formula	space group	case	theory	remark	result
In2NiPd9	P4/mmm	-	TM	doubtful	spin polarisation of the electronic states near the Fermi level -19.78 %; highest spin magnetic moment among all atomic sites 0.651 μB
Al2AgMn	P4/mmm	(110) face, 3.9 Å slab	HSE	-	spin polarisation of the electronic states near the Fermi level 25.35 %; highest spin magnetic moment among all atomic sites 4.161 μB
Co3Si	Cmcm	(001) surface, 10.9 Å film	r2SCAN+rVV10	doubtful	spin polarisation of the electronic states near the Fermi level -34.99 %
CuAuNi2	I-4m2	(100) face, 5.5 Å slab	LDA	doubtful	spin polarisation of the electronic states near the Fermi level -65.66 %